formula, system, theory, remark, result
breaking of the germanium–germanium bond in GeH2(GeH3)-GeH3 (a molecular model of germanium) by NH3-assisted reaction with liquid water, "3 additional explicit water molecules, 1 M etchant, direct pathway without adduct formation", ωB97M-V/C-PCM//B3LYP-D4, this method missed its lab check; ωB97M-V's barriers for Ge and SiGe are far above those from measured etch rates, Gibbs free energy barrier at 25 °C (largest rise from the reactants or any preceding minimum) 148.2 kJ mol⁻¹; log10 of the pseudo-first-order Eyring rate constant per bond in s⁻¹ at 25 °C and 1 mol/L etchant -13.2
the aqueous cleavage of the Si-Si bond of SiH(SiH3)2-SiH3 (a cluster model of silicon) by NH2O⁻, "3 further explicit waters, etchant at 1 mol/L, an alternative to the lowest path found, associative path", DLPNO-CCSD(T)/CBS//B3LYP-D4 plus ωB97M-V/SMD solvation, this method missed its lab check, Gibbs free energy barrier at 25 °C (largest rise from the reactants or any preceding minimum) 90.3 kJ mol⁻¹
wet-etch step in which HCl in water breaks the Ge-O bond of the GeO2 cluster model GeCl3-OGeH3, "associative mechanism, not the lowest pathway located, 3 additional explicit waters, preformed etchant complex at 1 mol/L", ωB97M-V/C-PCM//B3LYP-D4, this method missed its lab check, Gibbs free energy barrier at 25 °C (largest rise from the reactants or any preceding minimum) 52.1 kJ mol⁻¹
the aqueous cleavage of the Si-O bond of Si(OH)3-OHf(OH)3 (a cluster model of a silicate of Hf) by HF with H3O⁺, "3 further explicit waters, etchant at 1 mol/L, its parts already together, an alternative to the lowest path found, associative path", r²SCAN-D4/SMD//B3LYP-D4, "this method missed its lab check; the metal has fewer neighbors than in many solids, so may react far more easily than its film; the metal may hold too few waters; forms with a further bridge, which can be much lower, were left out", Gibbs free energy barrier at 25 °C (largest rise from the reactants or any preceding minimum) 72.0 kJ mol⁻¹
Si–N bond cleavage by F⁻ in the silicon nitride cluster model Si(NH2)F2-NHSiH3 in aqueous solution, "microsolvated by 3 extra waters, 1 mol/L etchant, associative route, not the most favorable path found", PBE0-D3(BJ)/SMD//B3LYP-D4, this method missed its lab check; ωB97M-V's Si-N barriers are far below those from measured etch rates, Gibbs free energy barrier at 25 °C (largest rise from the reactants or any preceding minimum) 62.9 kJ mol⁻¹
"Zn-O bond cleavage in Zn(OH)(H2O)2-OZn(OH)(H2O)2 (a cluster model for In, Ga, Zn or Sn oxides such as IGZO or ITO) by HF2⁻ in aqueous solution", "3 additional explicit water molecules, 1 M etchant, pathway in which the metal first binds the incoming group", LC-ωPBE-D3(BJ)/SMD//B3LYP-D4, "this method missed its lab check; the metal has fewer neighbors than in many solids, so may react far more easily than its film; the metal may hold too few waters; ωB97M-V's barriers on metals are below measured ones; forms with a further bridge, which can be much lower, were left out", "Gibbs free energy barrier at 25 °C (largest rise from the reactants or any preceding minimum, including off-path minima) 46.8 kJ mol⁻¹; log10 of the pseudo-first-order Eyring rate constant per bond in s⁻¹ at 25 °C and 1 mol/L etchant 4.6"
F⁻-promoted Si–O bond hydrolysis of the SiO2 cluster model Si(OSiH3)2(OH)-OSiH3 in water, "3 additional explicit H₂O, etchant at 1 mol L⁻¹, associative reaction path", r²SCAN-D4/SMD//B3LYP-D4, this method missed its lab check, Gibbs free energy barrier at 25 °C (largest rise from the reactants or any preceding minimum) 60.4 kJ mol⁻¹; log10 of the pseudo-first-order Eyring rate constant per bond in s⁻¹ at 25 °C and 1 mol/L etchant 2.2
aqueous Si-O scission with F⁻ as the etching species (Si(OSiH3)2(OCH3)-OSiH3 cluster for SiO2), "3 additional explicit H₂O, etchant at 1 mol L⁻¹, associative reaction path", ωB97M-V/C-PCM//B3LYP-D4, this method missed its lab check, Gibbs free energy barrier at 25 °C (largest rise from the reactants or any preceding minimum) 81.2 kJ mol⁻¹; log10 of the pseudo-first-order Eyring rate constant per bond in s⁻¹ at 25 °C and 1 mol/L etchant -1.4
aqueous oxidation of the Si-Si bond of Si(OH)-Si across the dimer of a nine-atom cage cut from Si(100) and capped with H (a cluster model of silicon) by H2O2, "3 additional explicit water molecules, 1 M etchant, stepwise oxidation", ωB97M-V/SMD//B3LYP-D4, this method missed its lab check, Gibbs free energy barrier at 25 °C (largest rise from the reactants or any preceding minimum) 92.3 kJ mol⁻¹; log10 of the pseudo-first-order Eyring rate constant per bond in s⁻¹ at 25 °C and 1 mol/L etchant -3.4; dilute-limit log k at 25 °C (k = second-order Eyring rate constant per bond in M⁻¹ s⁻¹) -3.4
wet-chemical scission of the organosilicate low-k model compound SiF3–CH3 at its Si–C bond by F⁻ plus NH4⁺ in aqueous medium, "associative mechanism, not the lowest pathway located, 3 additional explicit waters, preformed etchant complex at 1 mol/L", PBE0-D3(BJ)/SMD//B3LYP-D4, this method missed its lab check, Gibbs free energy barrier at 25 °C (largest rise from the reactants or any preceding minimum) 128.4 kJ mol⁻¹
the aqueous oxidation of the Si-Si bond of SiH(SiH3)F-SiH3 (a cluster model of silicon) by HO2⁻, "3 further explicit waters, etchant at 1 mol/L, an alternative to the lowest path found, multistep oxidation", DLPNO-CCSD(T)/CBS//B3LYP-D4 plus ωB97M-V/SMD solvation, "this method missed its lab check; rough, as a constrained structure stands in for a saddle", Gibbs free energy barrier at 25 °C (largest rise from the reactants or any preceding minimum) 40.9 kJ mol⁻¹
Si–O bond cleavage in Si(OSiH3)2F-OSiH3 (SiO2 cluster model) by HF with H3PO4 in aqueous solution, "associative mechanism, not the lowest pathway located, 3 additional explicit waters, preformed etchant complex at 1 mol/L", LC-ωPBE-D3(BJ)/SMD//B3LYP-D4, this method missed its lab check, Gibbs free energy barrier at 25 °C (largest rise from the reactants or any preceding minimum) 62.5 kJ mol⁻¹
aqueous cleavage of the B-N bond of B(OH)2-NHB(NH2)2 (a cluster model of boron nitride) by water, "pure water, 3 explicit water molecules added, via the associative pathway", ωB97M-V/C-PCM//B3LYP-D4, this method missed its lab check, Gibbs free energy barrier at 25 °C (largest rise from the reactants or any preceding minimum) 96.0 kJ mol⁻¹; log10(k_Eyring/s⁻¹) per bond at 25 °C in pure water -4.0
Si–H bond-breaking reaction of Si(OH)2F-H with water in the aqueous phase, "pure water, 3 explicit water molecules added, via the associative pathway", DLPNO-CCSD(T)/CBS//B3LYP-D4 plus ωB97M-V/SMD solvation, this method missed its lab check, Gibbs free energy barrier at 25 °C (largest rise from the reactants or any preceding minimum) 93.7 kJ mol⁻¹; log10(k_Eyring/s⁻¹) per bond at 25 °C in pure water -3.6
aqueous oxidation of the Si-Si bond of SiH3-SiH3 (a cluster model of silicon) by H2O2, "3 additional explicit water molecules, 1 M etchant, stepwise oxidation", r²SCAN-D4/SMD//B3LYP-D4, this method missed its lab check, Gibbs free energy barrier at 25 °C (largest rise from the reactants or any preceding minimum) 89.6 kJ mol⁻¹; log10 of the pseudo-first-order Eyring rate constant per bond in s⁻¹ at 25 °C and 1 mol/L etchant -2.9
aqueous-phase scission of the tin–oxygen bond in Sn(OH)2F-OSn(OH)3 (a molecular model for SnO2) by the OH⁻ ion, "3 additional explicit water molecules, 1 M etchant, hydrolysis", r²SCAN-D4/SMD//B3LYP-D4, "this method missed its lab check; the metal has fewer neighbors than in many solids, so may react far more easily than its film; the metal may hold too few waters; ωB97M-V's barriers on metals are below measured ones; forms with a further bridge, which can be much lower, were left out", Gibbs free energy barrier at 25 °C (largest rise from the reactants or any preceding minimum) 44.3 kJ mol⁻¹; log10 of the pseudo-first-order Eyring rate constant per bond in s⁻¹ at 25 °C and 1 mol/L etchant 5.0